Computed values

DFT (PBEsol) gives MnLaSi (P4/nmm, no. 129) a G-modulus of 21 GPa and a Young's modulus of 57 GPa.
DFT (r2SCAN) predicts that Mn2CoPb (Imm2) has a G-modulus of 29 GPa and a Young's modulus of 77 GPa.